{"compound": "m-ZrO2", "system": "complex formed by niobium incorporated on the zirconium sublattice and strontium incorporated on the zirconium sublattice, charge -2, spin 1/2, about C1 symmetry, nucleus: Nb with 7 O at 1.94 to 2.29 Å, part of the defect and with the most spin", "method": "PBEsol on HSE06 geometries", "remark": "transition-metal guests' couplings missed their lab check; the orbital term is left out, and may be large", "anisotropic hyperfine constant b of ⁹³Nb (A∥ = a + 2b) [MHz]": -84.9}
{"compound": "4H-SiC", "system": "niobium incorporated on the silicon sublattice, 4H polytype, charge -1, spin 1, on the quasi-cubic site of Si, about C3v symmetry, nucleus: Nb with 5 C at 2.08 to 2.78 Å, part of the defect and with the most spin", "method": "DFT-HSE06", "remark": "transition-metal guests' couplings missed their lab check; the orbital term is left out, and may be large", "anisotropic hyperfine constant b of ⁹³Nb (A∥ = a + 2b) [MHz]": 22.2}